First-principles data

Au2NiSn (P4/nmm, no. 129) by DFT (LDA) => density of states within about 0.2 eV of the Fermi level 0.547 states/eV per atom